rhodium tin antimonide (Rh6SnSb) (#225)
functional: WC
density of states N(E) averaged over approximately EF ± 0.4 eV: 1.011 states/eV per atom

C54-TiSi2, Li_{Ti}, 25% Li doping
functional: HSE12
density of states N(E) averaged over approximately EF ± 0.4 eV: 0.252 states/eV per atom

Al4Zr4Te3Se (#107)
functional: GGA-PBEsol
density of states N(E) averaged over approximately EF ± 0.4 eV: 0.682 states/eV per atom
mixing enthalpy with respect to P4/nmm AlZrTe and P4/nmm AlZrSe: 12.66 meV per atom

Mg-Rh-Ga compound Mg2RhGa (#194), Si_{Ga}, 1-in-8 replacement
functional: GGA-PBEsol
density of states N(E) averaged over approximately EF ± 0.4 eV: 0.498 states/eV per atom

Co-Ni compound CoNi (#164), neutral V_{Ni}, 36 atoms/cell
functional: GGA-PBEsol
density of states N(E) averaged over approximately EF ± 0.4 eV: 1.100 states/eV per atom
spin polarisation near the Fermi level: -62.20 %
largest local magnetic moment (spin contribution): 1.704 μ_B

Pt2Cu3 (Pm)
functional: HSE06
density of states N(E) averaged over approximately EF ± 0.4 eV: 0.356 states/eV per atom

ScZr12Al3 (P4/mmm), neutral Zr vacancy (site 4 of 5), 32-atom cell
functional: r2SCAN+rVV10+SOC
density of states N(E) averaged over approximately EF ± 0.4 eV: 1.001 states/eV per atom

Ta-V-Mn compound TaVMn (#74)
functional: r²SCAN
remark: doubtful: the cells may be in different spin or electronic states, so their differences needn't come from the stated change
density of states N(E) averaged over approximately EF ± 0.4 eV: 0.910 states/eV per atom

ordered Si1.5Ge0.5C (#115)
functional: r²SCAN
density of states N(E) averaged over approximately EF ± 0.4 eV: 0.149 states/eV per atom

rhodium aluminum boride (Rh6Al2B) (#225)
functional: HSE06
density of states N(E) averaged over approximately EF ± 0.4 eV: 0.456 states/eV per atom

Au-Cu-In compound AuCuIn4 (#123), neutral V_{Cu}, 24 atoms/cell
functional: LDA
density of states N(E) averaged over approximately EF ± 0.4 eV: 0.357 states/eV per atom

Ba-Au-Bi compound BaAu4Bi (#216), Sr_{Ba}, 12.5% Sr doping
functional: MS1
density of states N(E) averaged over approximately EF ± 0.4 eV: 0.320 states/eV per atom